monoclinic O₂Zr, strontium-on-zirconium substitution (SrZr), M_tot = 2 μ_B at q = +2, M_tot = 1 μ_B at q = +1, metastable state at q = +1; r2SCAN (remark: the same atoms are lower as another defect; one charge would lose its carrier to a band; the host also self-traps holes; from an extrapolated curve; such barriers missed their lab check, and real ones can be far lower); classical hole capture barrier at charge +1 from the configuration coordinate diagram 0.22 eV; Marcus activation energy for hole capture by the defect in charge state +1 0.23 eV
GaP, zirconium-on-gallium substitution (ZrGa), total magnetic moment 0 μB for q = +1 and 1 μB for q = 0; HISS (remark: from an extrapolated curve; such barriers missed their lab check, and real ones can be far lower); classical electron-capture energy barrier from the crossing of the configuration-coordinate curves, initial charge +1 2.05 eV
AlN, oxygen-hydrogen pair (O_N–Hᵢ), M_tot = 0 μ_B at q = +2, M_tot = 1 μ_B at q = +1, metastable state at q = +2; r2SCAN (remark: one charge is never the lowest (negative U); the pair isn't bound at some charges; the carrier changes its orbital on the way; one vibration describes it poorly; such barriers missed their lab check, and real ones can be far lower); classical hole capture barrier at charge +1 from the configuration coordinate diagram 0.12 eV
α-Al2O3 (R-3c), Te on O's site, net spin 1 μB at charge +3 and 0 μB at charge +2, in a metastable form at charge +2; HISS (remark: one charge is never the lowest (negative U); from an extrapolated curve; such barriers missed their lab check, and real ones can be far lower); classical hole capture barrier at charge +2 from the configuration coordinate diagram 1.18 eV
tetragonal SrTiO3 (I4/mcm), Cd on Ti's site, net spin 1 μB at charge +1 and 0 μB at charge 0, in a metastable form at charge 0; HSE06 (remark: depends on the cell's size; may include a distortion of the host itself; such barriers missed their lab check, and real ones can be far lower); classical electron-capture energy barrier from the crossing of the configuration-coordinate curves, initial charge +1 0.28 eV
Cu₂O (#224), chlorine-on-oxygen substitution (ClO), total magnetic moment 0 μB for q = +1 and 1 μB for q = 0; DD-r²SCAN (remark: it has rearranged away from the named sites; one charge is never the lowest (negative U); one vibration describes it poorly; such barriers missed their lab check, and real ones can be far lower); classical hole capture barrier at charge 0 from the configuration coordinate diagram 0.45 eV
β-N₄Si₃, carbon-hafnium pair (CSi–HfSi), M_tot = 1 μ_B at q = +1, M_tot = 0 μ_B at q = 0, metastable state at q = +1; HSE06 (remark: from an extrapolated curve; such barriers missed their lab check, and real ones can be far lower); classical hole capture barrier at charge 0 from the configuration coordinate diagram 0.12 eV; Marcus activation energy for hole capture by the defect in charge state 0 0.13 eV
MgO, palladium-on-magnesium substitution (PdMg), total magnetic moment 1 μB for q = -1 and 0 μB for q = -2; r2SCAN (remark: such barriers missed their lab check, and real ones can be far lower); classical electron-capture energy barrier from the crossing of the configuration-coordinate curves, initial charge -1 0.11 eV; Marcus electron-capture barrier, q = -1 0.11 eV; Marcus activation energy for hole capture by the defect in charge state -2 2.42 eV
GaN, aluminum-phosphorus pair (AlGa–PN), total magnetic moment 1 μB for q = +1 and 0 μB for q = 0; r2SCAN (remark: the pair isn't bound at some charges; one charge would lose its carrier to a band; depends on the cell's size; from an extrapolated curve; such barriers missed their lab check, and real ones can be far lower); classical electron-capture energy barrier from the crossing of the configuration-coordinate curves, initial charge +1 2.32 eV; Marcus activation energy for hole capture by the defect in charge state 0 0.10 eV
CdTe, rhenium-on-cadmium substitution (ReCd), M_tot = 4 μ_B at q = +1, M_tot = 5 μ_B at q = 0, metastable state at q = +1; DD-r²SCAN (remark: such barriers missed their lab check, and real ones can be far lower); classical electron-capture energy barrier from the crossing of the configuration-coordinate curves, initial charge +1 0.43 eV; Marcus electron-capture barrier, q = +1 0.48 eV; Marcus activation energy for hole capture by the defect in charge state 0 0.11 eV
HfO₄Zr (#7), titanium-on-hafnium substitution (TiHf), total magnetic moment 0 μB for q = 0 and 1 μB for q = -1; DD-r²SCAN (remark: from an extrapolated curve; such barriers missed their lab check, and real ones can be far lower); classical electron-capture energy barrier from the crossing of the configuration-coordinate curves, initial charge 0 0.35 eV
monoclinic Ga₂O₃, phosphorus-on-oxygen substitution (PO), O site with Ga coordination number 3 and average bond distance 1.91 Å, supercell moment 0 μB for charge +3, 1 μB for charge +2, metastable atomic arrangement for charge +3; HSE06 (remark: it has rearranged away from the named sites; one charge is never the lowest (negative U); the host also self-traps holes; such barriers missed their lab check, and real ones can be far lower); classical hole capture barrier at charge +2 from the configuration coordinate diagram 0.07 eV
rutile GeO2 (P42/mnm), Ag on Ge's site, net spin 1 μB at charge 0 and 2 μB at charge -1; HSE06 (remark: such barriers missed their lab check, and real ones can be far lower); classical electron-capture energy barrier from the crossing of the configuration-coordinate curves, initial charge 0 0.40 eV; Marcus electron-capture barrier, q = 0 0.52 eV; Marcus activation energy for hole capture by the defect in charge state -1 0.08 eV
zinc blende GeSi, phosphorus-vacancy pair (PGe–VSi), atomically ordered alloy, net magnetization 0 μB/cell (q = +1), 1 μB/cell (q = 0); HSE06 (remark: from an extrapolated curve; such barriers missed their lab check, and real ones can be far lower); classical electron-capture energy barrier from the crossing of the configuration-coordinate curves, initial charge +1 1.36 eV
rutile O₂Ti (#136), technetium-on-titanium substitution (TcTi), total magnetic moment 2 μB for q = +1 and 3 μB for q = 0; HISS (remark: the carrier changes its orbital on the way; depends on the cell's size; the host also self-traps holes; from an extrapolated curve; such barriers missed their lab check, and real ones can be far lower); classical hole capture barrier at charge 0 from the configuration coordinate diagram 0.10 eV
InP, indium-on-phosphorus antisite (InP), total magnetic moment 1 μB for q = -1 and 0 μB for q = -2; DD-r²SCAN (remark: from an extrapolated curve; such barriers missed their lab check, and real ones can be far lower); classical hole capture barrier at charge -2 from the configuration coordinate diagram 2.28 eV
3C-SiC (F-43m), Pt on Si's site, net spin 2 μB at charge 0 and 3 μB at charge -1; r2SCAN (remark: the spin is unsure; the carrier changes its orbital on the way; from an extrapolated curve; such barriers missed their lab check, and real ones can be far lower); classical hole capture barrier at charge -1 from the configuration coordinate diagram 1.38 eV
h-BN, boron vacancy (VB), M_tot = 1 μ_B at q = -2, M_tot = 0 μ_B at q = -3, metastable state at q = -3; HSE06 (remark: an unsure charge correction; such barriers missed their lab check, and real ones can be far lower); classical electron-capture energy barrier from the crossing of the configuration-coordinate curves, initial charge -2 0.00 eV; Marcus electron-capture barrier, q = -2 0.00 eV
Si, indium-tin pair (InSi–SnSi), total magnetic moment 1 μB for q = 0 and 0 μB for q = -1; HISS (remark: the pair isn't bound at some charges; from an extrapolated curve; such barriers missed their lab check, and real ones can be far lower); classical electron-capture energy barrier from the crossing of the configuration-coordinate curves, initial charge 0 0.79 eV; classical hole capture barrier at charge -1 from the configuration coordinate diagram 0.23 eV
monoclinic HfO₂, carbon-vacancy pair (CO–VO), O sites: CN = 3 to Hf, d_avg = 2.08 Å, and CN = 3 to Hf, d_avg = 2.08 Å, M = 1 μB (q = +3), 0 μB (q = +2), metastable at q = +2; HISS (remark: it has rearranged away from the named sites; one charge is never the lowest (negative U); the host also self-traps holes; from an extrapolated curve; such barriers missed their lab check, and real ones can be far lower); classical hole capture barrier at charge +2 from the configuration coordinate diagram 0.97 eV
rutile SnO2 (P42/mnm), vacancy of O, net spin 0 μB at charge +2 and 1 μB at charge +1; DD-r²SCAN (remark: from an extrapolated curve; such barriers missed their lab check, and real ones can be far lower); classical electron-capture energy barrier from the crossing of the configuration-coordinate curves, initial charge +2 0.00 eV; Marcus electron-capture barrier, q = +2 0.00 eV; Marcus activation energy for hole capture by the defect in charge state +1 1.09 eV
bixbyite In₂O₃ (#206), gold-on-indium substitution (AuIn), In sublattice position coordinated by 6 O atoms, mean separation 2.18 Å, total spin magnetization 0 μB (charge state +2), 1 μB (charge state +1); DD-r²SCAN (remark: one charge is never the lowest (negative U); the carrier changes its orbital on the way; from an extrapolated curve; such barriers missed their lab check, and real ones can be far lower); classical electron-capture energy barrier from the crossing of the configuration-coordinate curves, initial charge +2 0.03 eV
GaInO₄Zn (#10), fluorine-tungsten pair (FO–WIn), cation-ordered cell, In site with 6 O neighbours (mean In–O 2.19 Å), O site with 1 Ga + 3 In neighbours (mean 2.15 Å), total moment 1 μB at q = +3 and 2 μB at q = +2; HISS (remark: the pair isn't bound at some charges; such barriers missed their lab check, and real ones can be far lower); classical electron-capture energy barrier from the crossing of the configuration-coordinate curves, initial charge +3 0.00 eV; Marcus electron-capture barrier, q = +3 0.00 eV; classical hole capture barrier at charge +2 from the configuration coordinate diagram 1.41 eV; Marcus activation energy for hole capture by the defect in charge state +2 0.54 eV
diamond-cubic Ge (Fd-3m), Bi on Ge's site next to C on Ge's site, net spin 1 μB at charge 0 and 0 μB at charge -1; r2SCAN (remark: one charge would lose its carrier to a band; from an extrapolated curve; such barriers missed their lab check, and real ones can be far lower); classical hole capture barrier at charge -1 from the configuration coordinate diagram 0.25 eV
OZn, indium-vacancy pair (InZn–VO), M_tot = 0 μ_B at q = +3, M_tot = 1 μ_B at q = +2, metastable state at q = +2; HSE06 (remark: one charge is never the lowest (negative U); the pair isn't bound at some charges; one vibration describes it poorly; from an extrapolated curve; such barriers missed their lab check, and real ones can be far lower); classical electron-capture energy barrier from the crossing of the configuration-coordinate curves, initial charge +3 0.07 eV; Marcus electron-capture barrier, q = +3 0.01 eV; Marcus activation energy for hole capture by the defect in charge state +2 0.03 eV
alpha-quartz SiO2 (P3221), Zr on Si's site next to interstitial O, net spin 2 μB at charge +2 and 1 μB at charge +1; HISS (remark: it has rearranged away from the named sites; one vibration describes it poorly; such barriers missed their lab check, and real ones can be far lower); classical hole capture barrier at charge +1 from the configuration coordinate diagram 0.25 eV
HfO₄Si (#141), vanadium-on-hafnium substitution, total magnetic moment 1 μB for q = 0 and 2 μB for q = -1; HSE06 (remark: the carrier changes its orbital on the way; from an extrapolated curve; such barriers missed their lab check, and real ones can be far lower); classical hole capture barrier at charge -1 from the configuration coordinate diagram 0.56 eV
zinc-blende GaAs (F-43m), Te on As's site next to a vacancy of Ga, net spin 1 μB at charge -1 and 0 μB at charge -2; HISS (remark: the carrier changes its orbital on the way; from an extrapolated curve; such barriers missed their lab check, and real ones can be far lower); classical electron-capture energy barrier from the crossing of the configuration-coordinate curves, initial charge -1 0.28 eV
hexagonal La₂O₃, tin-on-lanthanum substitution (SnLa), total magnetic moment 1 μB for q = 0 and 0 μB for q = -1; r2SCAN (remark: one charge is never the lowest (negative U); the host also self-traps holes; from an extrapolated curve; such barriers missed their lab check, and real ones can be far lower); classical hole capture barrier at charge -1 from the configuration coordinate diagram 0.25 eV
alpha-CaF₂, calcium vacancy (VCa), total magnetic moment 1 μB for q = +1 and 0 μB for q = 0; DD-r²SCAN (remark: one vibration describes it poorly; from an extrapolated curve; such barriers missed their lab check, and real ones can be far lower); classical electron-capture energy barrier from the crossing of the configuration-coordinate curves, initial charge +1 2.20 eV; classical hole capture barrier at charge 0 from the configuration coordinate diagram 0.06 eV